Q: What does LAK on r2SCAN geometries give for an O atom (bonded to 1 In, 2 Ga and 1 Zn; to 1 In and 2 Ga without the defect; 3.38 Å from the defect) at an O vacancy holding two H (charge +2; as one H on metal and a hydroxyl; the missing O was bonded to 1 Ga and 2 Zn; nearest metals Ga at 2.1 Å, Zn at 2.2 Å, Zn at 2.5 Å, Zn at 3.3 Å and Ga at 3.9 Å) in a-InGaZnO4 (low density, 5.53 g/cc) (remark: such values missed their lab check; a learned potential made the glass)?
A: The ¹⁷O NMR quadrupolar coupling parameter C_Q is -2.45 MHz.